First-principles data

At the ωB97M-V/C-PCM//B3LYP-D4 level, the reaction H2O + GeF(GeH3)3 → GeH4 + GeF(OH)(GeH3)2 in aqueous solution (solutes in molecular (undissociated) form, 1 M in pure water, implicit solvation only) (remark: checked against only a few measurements) shows a reaction free energy at 25 °C of -13.5 kJ/mol.